Simulation summary

gas-phase dissociative electron attachment e⁻ + AsMe2Ph → AsMePh⁻ + CH3 | ωB97M-V//ωB97X-D3(BJ) (remark: not checked against measurements) | thermochemical threshold energy at 0 K: 1.51 eV
electron ionization of gaseous SiO with loss of a neutral oxygen atom to leave Si⁺ + 2e⁻ | ωB97M-V//ωB97X-D3(BJ) (remark: not checked against measurements) | thermochemical threshold energy at 0 K: 16.15 eV
dissociative ionization of gas-phase CoCl(CO) by electron impact to give Co(CO)⁺ + Cl + 2e⁻ | PBE0-D3(BJ)//ωB97X-D3(BJ) (remark: not checked against measurements) | thermochemical threshold energy at 0 K: 11.53 eV
electron-impact dissociative attachment of BH₃(PH₃) gas forming BH₂(PH₃) and H⁻ | CCSD(T)//ωB97X-D3(BJ) (remark: not checked against measurements) | thermochemical threshold energy at 0 K: 3.19 eV
gas-phase dissociative ionization e⁻ + ZnCl(hmds) → ZnCl⁺ + hmds + 2 e⁻, hmds: bis(trimethylsilyl)amido | PBE0-D3(BJ)//ωB97X-D3(BJ) (remark: not checked against measurements) | thermochemical threshold energy at 0 K: 12.76 eV
gas-phase dissociative ionization e⁻ + ZrCpF → ZrCp + F⁺ + 2 e⁻ | B2GP-PLYP-D3(BJ)//ωB97X-D3(BJ) (remark: not checked against measurements; a ground state's spin is unsure) | thermochemical threshold energy at 0 K: 24.41 eV
gas-phase dissociative electron attachment e⁻ + Mo(MeCp)(CO)2 → Mo(MeCp)(CO)⁻ + CO | PBE0-D3(BJ)//ωB97X-D3(BJ) (remark: not checked against measurements; a ground state's spin is unsure) | thermochemical threshold energy at 0 K: 1.47 eV
gas-phase ion-pair dissociation e⁻ + GaHCl₂ → GaHCl⁺ + Cl⁻ + e⁻ | CCSD(T)//ωB97X-D3(BJ) (remark: not checked against measurements) | thermochemical threshold energy at 0 K: 8.36 eV
dissociative attachment process e + SiF₂I → F + SiFI⁻ in the gas phase | PBE0-D3(BJ)//ωB97X-D3(BJ) (remark: not checked against measurements) | thermochemical threshold energy at 0 K: 3.38 eV
the gas-phase dissociative electron attachment e⁻ + NiF → Ni⁻ + F | CCSD(T)//ωB97X-D3(BJ) (remark: not checked against measurements) | thermochemical threshold energy at 0 K: 3.30 eV
gas-phase dipolar dissociation e⁻ + MoH → Mo⁺ + H⁻ + e⁻ | B2GP-PLYP-D3(BJ)//ωB97X-D3(BJ) (remark: not checked against measurements) | thermochemical threshold energy at 0 K: 8.78 eV
dissociative electron attachment to gas-phase ZrCl(OH)₃ producing ZrCl(OH)₂⁻ and OH | CCSD(T)//ωB97X-D3(BJ) (remark: not checked against measurements) | thermochemical threshold energy at 0 K: 4.70 eV
the gas-phase dissociative ionization e⁻ + TiCl3(NHtBu) → TiCl2(NHtBu)⁺ (rearranged) + Cl + 2 e⁻ | ωB97M-V//ωB97X-D3(BJ) (remark: not checked against measurements) | thermochemical threshold energy at 0 K: 11.49 eV
gas-phase dissociative electron attachment e⁻ + TeCl(OEt) → TeCl + OEt⁻ | PBE0-D3(BJ)//ωB97X-D3(BJ) (remark: not checked against measurements) | thermochemical threshold energy at 0 K: 0.61 eV
gas-phase ion-pair formation e⁻ + SnH2Me2 → SnH2Me⁺ + CH3⁻ + e⁻ | B2GP-PLYP-D3(BJ)//ωB97X-D3(BJ) (remark: not checked against measurements) | thermochemical threshold energy at 0 K: 10.02 eV
gas-phase dissociative electron attachment e⁻ + TaCl4(OiPr) → TaCl3(OiPr)⁻ + Cl | PBE0-D3(BJ)//ωB97X-D3(BJ) (remark: not checked against measurements) | thermochemical threshold energy at 0 K: 2.58 eV